When a surface Ni atom (bonded to 5 Si, and to Zr of the adsorbate; 1.3 Å below the adsorbate-free surface's top heavy atom) beside intact adsorbed ZrCl4 on clean NiSi(010) (Pnma setting, b the shortest axis) (surface coverage 0.89 nm⁻²) is calculated with PBEsol ΔSCF on r²SCAN+rVV10 geometries (remark: its lab check passed, but had no case like this; the thin slab distorts; the surface is metastable, as it has a lower form; a bond of the surface opens), the ΔBE(Ni 2p3/2) vs. the substrate peak is -0.46 eV.